Computed values

AgCuGa<sub>2</sub>Te<sub>2</sub>Se<sub>2</sub> (20-1) surface (#5) by r2SCAN+rVV10 → E<sub>surf</sub> 0.42 J/m²
TaPt<sub>3</sub> (201) surface (#59) by r2SCAN → E<sub>surf</sub> 2.21 J/m²